Computed values

O diffusion along the (10-11)[1-210] symmetric tilt grain boundary in hcp Ru
functional: r2SCAN meta-GGA
remark: this method missed its lab check
E_seg relative to the most stable bulk Ru site (negative = bound): -0.85 eV